Calculated properties

Q: What does r²SCAN+rVV10 give for Tl(SO4)F (C2/c)?
A: The K0 is 35 GPa.

Task: estimate the hybrid DFT (HSE06) result for Ca3PbS4 (P21/m).
Answer: calculated bandgap 3.16 eV

Q: What does DFT (r2SCAN) give for SrY2Sc2Si2S (P4/mmm) (remark: the magnetic order is undecided)?
A: The maximum local magnetic moment is 0.22 μ_B, the Js is 0.07 T, the modulus of the electron spin polarization P(EF) is 51 % and the energy gain of the FM state over the most stable alternative spin configuration is 3 meV per magnetic atom.

Q: What does DFT (r2SCAN) give for HoCoGa5 (P4/mmm)?
A: The ΔHf is -0.46 eV per atom.

Q: What does DFT (r2SCAN) give for the (20-1) dipotassium tungstate surface (C2/m)?
A: The ionization potential (IP) is 5.13 eV.

Task: estimate the DFT (PBEsol) result for Sr4Ga6O13 (I-43m).
Answer: cell volume per atom 17.2 Å^3/atom

Task: estimate the DFT (r2SCAN) result for orthorhombic perovskite rubidium niobate.
Answer: mass per unit volume 5.45 g cm⁻³ and cohesion energy 5.84 eV per atom

Q: What does r²SCAN+U give for MoO2 (I4/m)?
A: The K0 is 131 GPa.

Q: What does DFT (r2SCAN) give for the (10-10) surface of FeAl2Si (P63/mmc) (no spin)?
A: The electron work function is 4.35 eV.

Task: estimate the G₀W₀@r²SCAN result for YHf2VO8 (I-42m).
Answer: smallest vertical quasi-particle gap at the G₀W₀ level with an r²SCAN reference 4.49 eV and smallest vertical gap minus band gap by single-shot GW on r2SCAN orbitals 0.00 eV

Task: estimate the DFT (r2SCAN) result for W3GaSi5 (C2).
Answer: K0 227 GPa

Task: estimate the DFT (r2SCAN) result for Ti6VZn3Ga6Al12 (R-3).
Answer: cell volume per atom 15.1 Å^3/atom